First-principles data

Compound, Symmetry, System, Method, Result
BAlNP, R3m, -, PBEsol, calculated smallest direct gap 1.561 eV
L12 LuAl3, Pm-3m, +2% biaxial strain in the (001) plane, PBE, DOS near EF (about ±0.2 eV) 0.372 states/eV per atom; elastic strain energy 7.017 meV per atom; ⟨σ∥⟩ (tension positive) 3.243 GPa
Mn4O3F5, Imm2, -, r2SCAN, maximum local spin moment 4.220 μB
MgZn2S2Se, P3m1, -, LAK, hole effective mass mh* harmonically averaged over directions 0.443 m0